* Ir-Co-Pt compound Ir₂CoPt (R3m, No. 160), neutral Ir vacancy defect (next to 9 Ir and 3 Pt), 36 atoms per supercell: r2SCAN DOS near EF (about ±0.4 eV) 1.077 states/eV per atom, spin polarisation near the Fermi level -17.14 %, net spin magnetic moment per cell 19.72 μB, maximum site-projected spin moment 2.093 μB
* Ag₂GeSSe₂ (Cmc2₁, No. 36), (010) face, film thickness 3.6 Å: r2SCAN E_vac − E_VBM 5.5 eV
* Ba-Ca-Au compound Ba₃CaAu (R3̄m, No. 166), La-on-Ca substitution, substituted fraction x = 1/7: r2SCAN a-axis lattice constant 9.112 Å, cell length c 11.19 Å, mean dopant–neighbour distance over the 12 closest atoms 4.521 Å, lattice volume change on a per-atom basis -0.456 %
* Zn₂SnSe₄ (zinc tin selenide) (I4̄2m, No. 121): HSE06 calculated widest DOS gap near the Fermi level EF 2.057 eV, calculated ε(lowest unoccupied) − ε(highest occupied) 2.057 eV
* Sc6MnAs2 (P-62m): PET-OMat-S (machine-learned potential) ΔHf -0.7 eV atom⁻¹
* Fe₆CoGe (iron cobalt germanide) (R3̄m, No. 166), Al-on-Fe substitution (next to 3 Co, 10 Fe and 1 Ge), substituted fraction x = 1/24: r2SCAN DOS near EF (about ±0.4 eV) 0.475 states/eV per atom, spin polarisation near the Fermi level -27.91 %, net spin magnetic moment per cell 67.46 μB, maximum site-projected spin moment 2.950 μB
* Pt-Au compound PtAu₁₅ (P6̄m2, No. 187), neutral Au vacancy defect (site 1 of 5), 32-atom host supercell, Pt-rich regime: HSE06 (remark: doubtful: it includes the strain energy of another functional's geometry) formation enthalpy 0.4 eV
* HfWO₄ (hafnium tungsten oxide) (P4/nmm, No. 129), (100) face, film thickness 7.1 Å: PBEsol (remark: doubtful: the cells may differ in a second way, such as a distortion that only some of them made, so their differences needn't come from the stated change) E_surf 1.1 J/m2
* ZrMoSi (zirconium molybdenum silicide) (Pnma, No. 62), (001) face, film thickness 8.2 Å: PBEsol E_surf 2.6 J/m2
* antifluorite Li₂O, (311) face, film thickness 18.0 Å: r2SCAN+D3(BJ)-ATM E_vac − E_VBM 4.3 eV
* Nb-Au-Al compound NbAuAl (I4mm, No. 107), neutral Au vacancy defect, 27-atom supercell, referenced to the pure elements: r2SCAN+SOC formation enthalpy 1.1 eV
* Ge₉C, (010) slab, roughly 8 Å in thickness, outermost Ge sites occupied by Si: r2SCAN E_vac − E_VBM 4.8 eV
* Lu-Au compound LuAu₃, (100) slab, roughly 7 Å in thickness, outermost Au sites occupied by Ag: MVS DOS near EF (about ±0.2 eV) 0.365 states/eV per atom
* Sc-Pd-In compound Sc₄PdIn₃ (P4/mmm, No. 123): WC DOS near EF (about ±0.4 eV) 0.776 states/eV per atom
* Sb₃Se₄ (R3̄m, No. 166), neutral Se vacancy defect (6-fold site), 49-atom host supercell, Se-rich regime: rVV10 formation enthalpy -0.3 eV
* V2RhPd2 (I4/mmm), (101) surface, 8.0 Å film: r2SCAN+D3(BJ) (remark: doubtful) workfunction 4.4 eV
* Mg2Zn5FeSe4Te4 (P3m1), far pair: PBEsol net spin magnetic moment per cell 8 μB, maximum site-projected spin moment 3.227 μB
* CdZnS2 (P-4m2), neutral O interstitial, 32-atom cell, from the pure elements: r2SCAN formation enthalpy 0.2 eV
* Bi2InS4I (C2/m), (010) surface, 3.9 Å film: HSE06 E_vac − E_CBM 3.9 eV
* W-Ir-Pt compound W₂Ir₉Pt (P4/mmm, No. 123), neutral Ir vacancy defect (site 4 of 4), 48 atoms per supercell: r2SCAN average nearest-neighbor outward relaxation at the defect site -0.031 Å, maximum displacement of a host atom from its unrelaxed position 0.116 Å
* Mg₂Pt₅Sb (magnesium platinum antimonide) (Pbam, No. 55), neutral Mg-on-Sb antisite, 32-atom supercell, referenced to the pure elements: r2SCAN formation enthalpy -1.3 eV
* NaAgF₆ (sodium silver fluoride) (R3̄, No. 148), Mg-on-Na substitution, substituted fraction x = 1/4: OFR2 substitution energy -3.5 eV
* MgAl2O4 spinel (Fd-3m), Y substituting for Mg, 1 in 8: r2SCAN (remark: doubtful) net spin magnetic moment per cell 0.120 μB, maximum site-projected spin moment 0.005 μB
* Ca-Mg-Pd compound CaMg₄Pd₂ (P4₂/mnm, No. 136), Cd-on-Mg substitution, substituted fraction x = 1/16: r2SCAN a-axis lattice constant 8.146 Å, cell length c 4.425 Å, mean dopant–neighbour distance over the 9 closest atoms 2.922 Å, lattice volume change on a per-atom basis -0.214 %
* Hf₂PSe₂ (R3̄m, No. 166): rVV10 atomic volume 22 A^3/atom
* Al₅P₂AsSb₂ (Imm2, No. 44): optB86b-vdW reciprocal of the direction-averaged inverse hole effective mass 0.321 m_0
* Cd3ZnS4 (Cm): evGW0@PBEsol calculated VBM–CBM gap 2.1 eV
* CaPd₂SiP (I4mm, No. 107): PBEsol DOS near EF (about ±0.2 eV) 0.444 states/eV per atom, G_Hill 46.73 GPa, VRH Young's modulus 124.6 GPa, c11 189.9 GPa, c12 59.01 GPa, c13 108.5 GPa
* Ti2Nb2CN3 (P4mm), (110) surface, 10.8 Å film: PET-OMat-S (machine-learned potential) E_surf 0.9 J/m2
* HfZr2Se2Te4 (Cm): r2SCAN+D3(BJ) DOS near EF (about ±0.4 eV) 0.203 states/eV per atom
* La₂O (lanthanum oxide) (P4/mmm, No. 123): r2SCAN a-axis lattice constant 3.682 Å, cell length c 5.108 Å
* Zr₂S₃ (zirconium sulfide) (R3̄, No. 148): HSE06 (remark: doubtful: it includes the strain energy of another functional's geometry) ΔHf -1.8 eV atom⁻¹